Computed values

## MgTe2Zn in P3m1, under biaxial strain of +1% in the (0001) plane
PET-OMat-S (machine-learned potential) results
strain-induced change in total energy: 1.375 meV/atom
average in-plane stress (tensile positive): 0.686 GPa